Within r2SCAN+D3(BJ), a neutral V(Zn) center (site 4 of 5) in CdZn7Se2Te6 in Pmm2, orthorhombic (32-atom supercell) is found to have a computed widest gap near the Fermi level of 1.643 eV and a computed gap between filled and empty levels of 0.000 eV.

Within PBEsol, the (10-11) surface plane of ilmenite zinc tin trioxide (d_slab = 8.7 Å) is found to have a surface energy of 1.7 J/m2.

A neutral Mn vacancy (site 4 of 4) in TiTa3Mn8 in P3m1 (36-atom cell) was studied in PBEsol, where its density of states within about 0.4 eV of the Fermi level equals 1.345 states/eV per atom, its spin polarisation near the Fermi level equals 0.72 % and its largest spin moment on one atom equals 0.216 μB.

Within rev-vdW-DF2, the (101) surface of Pt3Ga in I4/mcm (11.2 Å film) is found to have a density of states within about 0.2 eV of the Fermi level of 0.658 states/eV per atom.

Within r2SCAN, barium copper nickel phosphide (BaCuNiP4) in I-4m2, tetragonal is found to have a density of 5.030 g/cm³, a mean distance to the nearest neighbour of 2.383 Å, a mean distance from Ni to its 4 nearest neighbours of 2.220 Å and a mean distance from Cu to its 4 nearest neighbours of 2.288 Å.

The (100) surface plane of potassium magnesium tin telluride (K2MgSnTe4) in I-42m, tetragonal (d_slab = 17.1 Å) was studied in SOGGA, where its surface energy equals 0.2 J/m2.

Within HSE06+D3, a two-dimensional (2D) nanosheet of SnPtS2Se2 in Cm, monoclinic (4-layer-thick film) is found to have a computed band gap of 0.6 eV.

Al6AsN5 in P31m, trigonal was studied in HSE06 (remark: doubtful: it includes the strain energy of another functional's geometry), where its energy of mixing from AlN and AlAs in the P63mc structure equals 178.8 meV/atom.

The (100) surface plane of SrB2C2 in P4/mbm, tetragonal (d_slab = 8.1 Å) was studied in HSEsol+SOC, where its computed smallest direct gap equals 2.234 eV.

A Hg(Au) center (next to 1 Au, 1 In and 6 Sn) in Au-In-Sn compound Au2InSn3 in P-6m2, hexagonal (site fraction 1/12) was studied in AM05, where its density of states within about 0.4 eV of the Fermi level equals 0.441 states/eV per atom.

Within r2SCAN, the (110) surface plane of Hf-Au-Cu-In compound HfAuCuIn in F-43m, cubic (d_slab = 6.9 Å) is found to have a computed band gap of 0.0 eV.

Y6Li2Cu10Sn3Ge9 in P1, triclinic (near configuration) was studied in PBEsol, where its density of states within about 0.4 eV of the Fermi level equals 0.320 states/eV per atom and its interaction energy of the pair (negative for attraction) equals -0.063 eV.

Within r2SCAN+rVV10, a neutral N interstitial in Li2IrSi3 in P63/mmc (36-atom cell, from the pure elements) is found to have a formation energy of 0.3 eV.

Within PBEsol, barium copper gallium selenide (BaCu2GaSe4) in I-42m, tetragonal is found to have a density of states within about 0.4 eV of the Fermi level of 0.379 states/eV per atom.

The (001) surface of Au3Ag6In2 in C2/m (10.1 Å film) was studied in HSE06, where its computed band gap equals 0.0 eV.

A neutral Sb(Ge) center (6-fold site) in GeBiSbTe4 in P2, monoclinic (relative to the pure elements, supercell of 28 atoms) was studied in AM05 (remark: doubtful: it includes the strain energy of another functional's geometry), where its formation energy equals 0.1 eV.

Cd2Hg2SiGeSe8 in C2, monoclinic was studied in HSE06, where its volume equals 27 Å³/atom.

K3NbSe2Te2 in Fmm2, orthorhombic was studied in optPBE-vdW (remark: doubtful: it includes the strain energy of another functional's geometry), where its formation energy equals -1.0 eV/atom.

Within r2SCAN, a Cd(Al) center (site 1 of 2) in gallium aluminum arsenide (GaAl3As4) in I-42m, tetragonal (site fraction 1/12) is found to have a substitution energy of 1.7 eV.

Within PBEsol, a neutral Al vacancy (next to 10 Al and 2 Cr) in CrAl8 in I4/mmm (27-atom cell) (remark: doubtful) is found to have a spin polarisation near the Fermi level of -5.17 % and a net spin moment of the cell of 5.721 μB.

ThRh2B2C in I4/mmm, tetragonal was studied in r2SCAN, where its lattice constant a equals 3.868 Å and its lattice constant c equals 10.21 Å.

A neutral Te vacancy (site 3 of 3) in Hf3S2SeTe3 in Cm (27-atom cell) was studied in MS0, where its density of states within about 0.4 eV of the Fermi level equals 0.346 states/eV per atom.

Within rev-vdW-DF2, the Ba-Pt-Ga compound Ba3Pt7Ga2 in C2/m, monoclinic is found to have a density of states within about 0.4 eV of the Fermi level of 0.391 states/eV per atom.

Within WC, a Li(In) center in wurtzite indium monophosphide in P6_3mc, hexagonal (site fraction 1/18) (remark: doubtful: it includes the strain energy of another functional's geometry) is found to have a substitution energy of 1.4 eV.